Computed values

At the r2SCAN meta-GGA level, S solute at the CSL-matched Ir(111)‖Ti(0001) interface (one solute atom per 1.02 nm², matched at 16:13 surface cells, rotated by 13.9°, Ti strained by 2.7% and 2.7%) (remark: not checked against measurements; an idealized interface, with no sites tried inside the Ti; the interface's composition is only metastable; a lower structure may exist; a lower, rearranged form isn't counted; the conductor would break within itself first) shows an E_seg,FS (solute, bulk Ir substitutional site to Ir fracture surface, negative if bound) of -5.02 eV.
According to HSE06 on r2SCAN geometries, a Ga atom (bonded to 4 O at 1.85 to 1.94 Å) in reduced-density amorphous InGaZnO₄ (ρ = 5.24 g cm⁻³) (defect-free, quenched sample 2) (remark: such values missed their lab check; a learned potential made the glass) has a ⁷¹Ga C_Q of 18.1 MHz.
At the ωB97M-V//r2SCAN+rVV10 level, O₂ adsorbate on Si–CH₃-functionalized α-cristobalite SiO₂(101) (Si–CH₃: 4.9 nm⁻²) (coverage 0.61 per nm², intact) (remark: not checked against measurements; at best metastable, as a reacted form is lower in r2SCAN+rVV10) shows an Ead (negative values indicate attraction to the surface) of -0.12 eV.
At the r2SCAN-D4//PBE0-D3(BJ) level, the gas-phase reaction Cu2(iPr-amd)2 → 2 Cu(iPr-amd) (iPr-amd: N,N'-diisopropylacetamidinate) (remark: not checked against measurements) shows a dissociation enthalpy (T = 298 K) of 457.9 kJ mol⁻¹.
According to HSE06-D3//r2SCAN+rVV10, acetylacetone (enol) adsorbed on fluorinated wurtzite ZnO(10-10), with 11.9 F per nm² (coverage 0.75 per nm², reacted: split into C5H7O2 (on Zn) and H (on O), 1 O-H bond opened) (remark: not checked against measurements; the surface is metastable, as it has a lower form; other products may be lower) has a reactive adsorption energy from the gas (negative if exothermic) of -1.19 eV.
At the HSE06 + Boltzmann transport with a constant relaxation time level, anti-CdI2-type Ta₂C (r2SCAN structure) (remark: the same calculation in r2SCAN missed its lab check on Hall coefficients for a constant mean free path) shows an ordinary low-field Hall coefficient RH for B ∥ a at 295 K (negative for electrons) of -22.4 ×10⁻¹⁰ m³/C, an initial slope dρ_H/dB of the ordinary Hall resistivity at 295 K for B ∥ c (negative if electron-like) of -15.3 ×10⁻¹⁰ m³/C and a directionally averaged low-field Hall coefficient R0 at T = 295 K of -20.0 ×10⁻¹⁰ m³/C.
At the r2SCAN ΔSCF on r2SCAN+rVV10 geometries level, an N atom (bonded to H and 2 Si, and to Hf of the surface) of intact adsorbed SiMe3(NHSiMe3) on pristine monoclinic HfO₂(1̄11) (coverage 0.76 per nm²) (remark: not checked against measurements; at best metastable, as a reacted form is lower) shows a core-level N 1s binding-energy shift (relative to N bonded to H and 2 Si in gaseous SiMe3(NHSiMe3)) of 0.62 eV, an initial-state part of the N 1s shift (relative to N bonded to H and 2 Si in gaseous SiMe3(NHSiMe3)) of 1.96 eV and a final-state (screening) part of the N 1s shift (relative to N bonded to H and 2 Si in gaseous SiMe3(NHSiMe3)) of -1.34 eV.
At the GGA-PBEsol level, anatase-type TiO₂ with Hf occupying 1 of the Ti sites in 8 formula units ((001) film at 0% biaxial strain, space group P-42m) (remark: not checked against measurements) shows a strain energy relative to the unstrained cell of 0.0 meV per formula unit and an average in-plane normal stress (positive in tension) of 0.0 GPa.
According to r2SCAN + Boltzmann transport with a constant mean free path, Au₂Bi (space group #227) (r2SCAN structure) (remark: this method missed its lab check; the bands' parts of the mean Hall coefficient nearly cancel, so unequal scattering could change even its sign) has an apparent carrier concentration from the magnitude of the mean Hall coefficient at 295 K of 25.1 ×10²² cm⁻³ and a Hall mobility per nm of mean free path at 295 K of 0.110 cm² V⁻¹ s⁻¹.
According to r2SCAN+rVV10, Cd-doped m-HfO₂ (P21/c), 3.12 cat% Cd, with 1.56% compensating O vacancies (stress-free, one quasi-random Hf31CdO63 cell) has a mean Born effective charge on Cd atoms of 2.44 e, a mean Born effective charge on Hf atoms of 5.12 e and a mean Born effective charge on O atoms of -2.56 e.
According to RPBE, Ru_2/TaC(100) (clean surface) (lowest form found, unreacted with the surface) (remark: the same calculation in r2SCAN+rVV10 missed its lab check) has a binding energy per atom relative to isolated adatoms (positive = bound) of 0.40 eV, an energy cost of splitting off one atom as an isolated adatom of 0.80 eV, a per-atom energy with the bulk metal as zero of 1.35 eV and an average binding energy per atom of the supported cluster, free-atom reference (positive = bound) of 4.62 eV.
According to ωB97M-V/SMD//B3LYP-D4, the aqueous cleavage of the Si-Si bond of Si(SiH3)(SnH3)(OH)-SiH3 (a cluster model of SiGeSn) by water (3 further explicit waters, in pure water, direct path with no adduct) (remark: this method missed its lab check) has a gas-phase electronic contribution to ΔG‡ at 25 °C of 155.9 kJ mol⁻¹, a contribution of implicit solvation to the free energy of activation at 25 °C of -87.7 kJ mol⁻¹, a contribution of the zero-point energy change to the free energy of activation at 25 °C of 1.0 kJ mol⁻¹, a thermal enthalpy contribution to the Gibbs free energy of activation at 25 °C of -2.4 kJ mol⁻¹ and a -TΔS term in the Gibbs free energy barrier at 25 °C of 49.1 kJ mol⁻¹.